Calculated properties

Crystal & Space group & Theory & Smallest principal plasma frequency [eV] & Largest principal value of the plasma frequency tensor [eV] & ω$_{p}$,a [eV] & Intraband plasma frequency for b-axis polarisation [eV] & Plasma frequency for light polarized along c [eV] & RMS Fermi velocity v$_{F}$,rms [10⁵ m/s] \\
\hline
AcNiZn$_{2}$ & #63 & r2SCAN & 3.01 & 5.03 & 5.03 & 3.01 & 4.01 & 5.28 \\